Calculated properties

We ran PBEsol on InGaAl2Sb2As2 (Cm) and found that its calculated energy gap is 0.0 eV.